formula	system	functional	remark	surface energy per unit area (mean of both faces) [J/m2]	energy with respect to the bulk monoclinic (P21/c) phase [meV per cation]	absolute difference in E_vac between the top and bottom surfaces [eV]
antipolar o-HfO2 (100) film (Pbca, freestanding, 6 cation layers thick)	indexed on a 10.0 × 5.2 × 5.0 Å cell, bare	PBEsol on r²SCAN+rVV10 geometries	not checked against measurements; it may have no barrier to the lower form; only metastable	1.9	575.3	0.00